Computed values

With RPBE//rev-vdW-DF2, we obtain for *CH3CH2CH → *CH3CH2C + *H on the N/Ti-terminated TiN(100) facet (remark: not checked against measurements) a ΔEr (each adsorbed species calculated separately) of 0.76 eV.
Calculations on orthorhombic Pca2_1 ZrO2 with Al and Ce on 6.25% and 3.12% of the cation sites and compensating V_O on 1.56% of the O sites (stress-free, one quasi-random Zr29Al2CeO63 cell, uniform polarization reversal with oxygen crossing the cation planes, through Pbcm) with PBEsol (remark: the same calculation in r2SCAN+rVV10 missed its lab check; real films switch at far lower fields) yield a forward intrinsic coercive field (maximum-slope estimate from the switching path) of 13.9 MV/cm and an intrinsic coercive field from the maximum slope of the switching path, backward of 13.5 MV/cm.
With LAK on r2SCAN geometries, we obtain for an O atom (bonded to 2 In and 2 Zn; 2.75 Å from the defect) at interstitial H (charge +1; as a hydroxyl; nearest metals Zn at 2.3 Å, In at 2.5 Å, In at 2.6 Å, Ga at 2.8 Å and Zn at 3.0 Å) in amorphous-phase InGaZnO4 (remark: such values missed their lab check; a learned potential made the glass; the sign means little, as η is near 1) a C_Q (e²qQ/h) of ¹⁷O of -1.87 MHz.
Calculations on gaseous CHFBr (name: bromofluoromethyl radical) with ωB97M-V//ωB97X-D3(BJ) yield a C 2p AO contribution to the ionized MO (vertical ionization) of 56 %, a Br 4p AO contribution to the ionized MO (vertical ionization) of 23 %, a F 2p AO contribution to the ionized MO (vertical ionization) of 11 %, a C 2s AO contribution to the ionized MO (vertical ionization) of 5 % and an rms radius of the hole orbital for vertical ionization of 1.5 Å.
Calculations on an O atom (bonded to 3 In and 1 Ga at 1.83 to 2.29 Å) in amorphous In-Ga oxide (In:Ga = 1:2) (defect-free, quenched sample 2) with r2SCAN (remark: such values missed their lab check; a learned potential made the glass) yield a C_Q (e²qQ/h) of ¹⁷O of -2.39 MHz and a quadrupolar asymmetry of 0.38.
Calculations on tetragonal (P42/nmc) ZrO2 with Lu on 18.8% of the cation sites and compensating vacancies on 4.69% of the O sites (stress-free, one quasi-random Zr26Lu6O61 cell) with HSE06 (remark: not checked against measurements; the tetragonal cell is distorted, and is tetragonal only on average; nearer to cubic than to tetragonal) yield an orientationally averaged ε∞ of 4.50.
With CCSD(T)//PBE0-D3(BJ), we obtain for the gas-phase reaction GeMe3(NEt2) → GeMe3 + NEt2 (remark: not checked against measurements) a bond dissociation energy at 298 K (as an enthalpy) of 319.8 kJ/mol.
Calculations on the post-reactive complex for TiBr4 + AlH(CH3)2 → TiHBr3 + Al(CH3)2Br (ligand exchange, gas phase) (singlet) with PW6B95-D3(BJ)//ωB97X-D3(BJ) (remark: not checked against measurements) yield an enthalpy at 298 K with respect to the infinitely separated reactants of -79.6 kJ/mol.
With r2SCAN, we obtain for polar orthorhombic (Pca21) ZrO2 with Ba on 6.25% of the cation sites and compensating vacancies on 3.12% of the O sites ((111) film at 0% biaxial strain, one quasi-random Zr30Ba2O62 cell, single domain, axis 1 the long one and 3 along the polarization as counted from fluorite) (remark: not checked against measurements) an elastic modulus C11 of 313 GPa, an elastic modulus C22 of 309 GPa, an elastic modulus C33 of 326 GPa, an elastic modulus C23 of 101 GPa, an elastic modulus C13 of 91 GPa and an elastic modulus C12 of 111 GPa.
Calculations on Cl2 adsorbed on Ge(100)-(2×1), with one H on each dimer atom (coverage 0.78 per nm², intact) with r2SCAN+rVV10 (remark: at best metastable, as a reacted form is lower in r2SCAN+rVV10) yield a Bader charge on the adsorbate (net, positive for electron loss) of -0.19 e and a ΔE_vac on adsorption of 0.33 eV.
Calculations on an isolated pair of neutral Cr and In atoms (lowest electronic state found, head-on collision, by centre-of-mass energy) with scalar-relativistic MP2 (remark: not checked against measurements; less sure, as one determinant describes the pair poorly) yield a distance of closest approach at 100 eV of 1.101 Å.
Calculations on interstitial Fe in monoclinic HfO2 (space group P21/c) (charge +1, spin 3/2, about Ci symmetry, nucleus: O with 1 Fe at 2.01 Å and 3 Hf at 2.09 to 2.18 Å, 2.01 Å from the atom with the most spin, mean of 2 alike) with DD-PBE0 on HSE06 geometries yield an isotropic part of the ¹⁷O hyperfine tensor of -9.81 MHz, a uniaxial hyperfine constant b of the oxygen-17 nucleus (A∥ = a + 2b) of -1.92 MHz and a Voronoi spin population of the atom of 0.045 electrons.
Calculations on splitting of adsorbed CN into adsorbed carbon and adsorbed N on Al-terminated RuAl(100) with r2SCAN+rVV10//rev-vdW-DF2 (remark: the same calculation in rev-vdW-DF2 missed its lab check) yield an activation energy (Ea) relative to the adsorbed reactant state of 2.06 eV.
With r2SCAN+rVV10, we obtain for the reaction O-[C5H13O2Si]* + HfCl4 → O-HfCl3* + [C5H13O2Si]Cl at a full inhibitor layer of trimethoxy(propyl)silane (bound by Si(nPr)(OMe)3 + H* → SiC5H13O2* + CH4O; 2.8 per nm²) on OH-terminated amorphous SiO2 (4.1 OH nm⁻²) (1.45 nm² cell) (remark: not checked against measurements; one patch of a glass that a learned potential made; the slab has a lower form) an apparent activation energy relative to the separated reactants of 1.79 eV, an activation energy from the adsorbed state of 2.73 eV and an overall energy change of reaction from isolated reactants to isolated products of -0.13 eV.
Calculations on PhSH adsorbed on bare Co(0001) (coverage 1.19 per nm², intact) with r2SCAN+rVV10 (remark: at best metastable, as a reacted form is lower in r2SCAN+rVV10) yield a min. d(C–Co), adsorbate C to surface Co of 2.02 Å, a min. d(S–Co), adsorbate S to surface Co of 2.23 Å, a largest adsorption-induced change in C-C bond length of 0.048 Å, a largest Δr(S–H) upon adsorption of 0.042 Å and a largest Δr(C–H) upon adsorption of 0.011 Å.
With r2SCAN-D4//rev-vdW-DF2, we obtain for solid Al2(C4H7O3)2(Me)4 (C4H7O3 has SMILES COC(=O)C(C)[O-]) (molecular crystal, space group P21/c, 2 formula units per primitive cell, hypothetical packing copied from the Ga analogue) (remark: the same calculation in rev-vdW-DF2 missed its lab check on differences between like compounds; melting and decomposition are ignored; this method overstates metal-organics' vapor pressures, on average over tenfold) a log10(p_vap/Pa) at 25 °C of -3.8, a log10(p_vap/Pa) at 100 °C of 0.9, a log10(p_vap/Pa) at 150 °C of 3.0, a log10(p_vap/Pa) at 200 °C of 4.7 and a temperature giving 1 Torr saturation vapor pressure over the solid of 401 K.
Calculations on the point defect Ca(Al) in α-alumina (charge -1, no free-carrier scattering, 1e20 defects/cm³, averaged over directions) with r2SCAN + T-matrix and Boltzmann transport (remark: this method missed its lab check on dopants that give free carriers; the defect's scattering is probably a little low) yield a lattice thermal conductivity at room temperature with a boundary scattering length of 20 nm of 11.2 W/(m K), a lattice thermal conductivity at room temperature with a boundary scattering length of 100 nm of 17.8 W/(m K) and a lattice thermal conductivity at room temperature with a boundary scattering length of 1000 nm of 26.2 W/(m K).
Calculations on 3 atomic planes of N-terminated cubic (rock-salt) TiN(111) sandwiched between two fcc Ir(111) electrodes (listed from the bottom up, matched at 16:13:16 surface cells, strained by up to 0.5%, each crystal's close-packed rows turned from the last one's by 14° then 14°, the two leads aligned) with PBEsol + Landauer transport (remark: the same calculation in r2SCAN missed its lab check on sharp joins of pure metals; an idealized interface) yield a Sharvin-corrected specific resistance of 2.28 fΩ m², a mean electron reflection probability of 81.2 % and a Landauer conductance per unit area of 0.3567 ×10¹⁵ S/m².
Calculations on polar orthorhombic (Pca21) ZrO2 with Nd on 6.25% of the cation sites and compensating vacancies on 1.56% of the O sites (stress-free, one quasi-random Zr30Nd2O63 cell, uniform polarization reversal through the tetragonal structure) with PBEsol (remark: not checked against measurements) yield an activation barrier for ferroelectric switching of 37.6 meV per formula unit, an energy offset of the reversed-polarization state from the starting state, without dopant migration of 26.6 meV per formula unit and a switched charge density along c divided by two (Ps) of 47.6 μC/cm².
With PBEsol (partly with r2SCAN force constants) + T-matrix and Boltzmann transport, we obtain for the point defect W(Si) in 4H-silicon carbide (4H polytype, quasi-cubic (k) Si site, charge +2, no free-carrier scattering, 1e20 defects/cm³, averaged over directions) (remark: the same calculation in r2SCAN missed its lab check on dopants that give free carriers; the defect's scattering is probably a little low; from a small supercell, whose images affect the defect strongly) a κL reduction at room temperature of 72 % and an increase in thermal resistivity at room temperature of 6.1 m K/kW.
With HSE06 on r2SCAN+rVV10 geometries, we obtain for MgO:Sr (rock salt, 1 Sr_Mg in 16 f.u.) (stress-free) (remark: not checked against measurements) an energy relative to 0.937 rock-salt MgO + 0.063 rock-salt SrO of 157.7 meV per formula unit.
Calculations on the reaction 2 MoOCl4(g) + 7 SiH2I2(g) → MoSi2(s) + MoO2Cl2(g) + 3/2 SiCl4(g) + 7/2 SiI4(g) + 7 H2(g) with CCSD(T) with measured sublimation enthalpies and rev-vdW-DF2's formation energy of the solid yield a change in enthalpy on reaction, ΔH, at 298 K of -7.69 eV.
Calculations on the gas-phase reaction Ir(dmap)3 + H2O → Ir(OH)(dmap)2 + Hdmap (dmap: 1-dimethylamino-2-propoxo) with transition-state theory on ωB97M-V//PBE0-D3(BJ) (remark: not checked against measurements; the saddle lies below the separated products; the barrier from the reactants' complex may be much higher) yield a lg(k′/s⁻¹) at 200 °C and 100 Pa coreactant partial pressure, pseudo-first-order of 2.2, a lg(k′/s⁻¹) at 300 °C and 100 Pa coreactant partial pressure, pseudo-first-order of 2.2 and a lg(k′/s⁻¹) at 400 °C and 100 Pa coreactant partial pressure, pseudo-first-order of 2.3.
With r2SCAN (VASP), we obtain for H interstitial at the (111) intrinsic stacking fault in indium arsenide (space group F-43m) (charge +1) a Bader charge on H at the most stable fault site of -0.3 e, a d_min(H–As) at the minimum-energy site in the fault of 1.532 Å, a Bader charge on H in the bulk-like region far from the fault of -0.3 e and a minimum H–As distance far from the fault plane of 1.531 Å.